First-principles data

When Fe3Zn in Cmmm, no. 65 is calculated with derived from the RPA on formation and cohesion (on r2SCAN's orbitals), the formation energy of a compound per Zn atom by the RPA is -0.11 eV.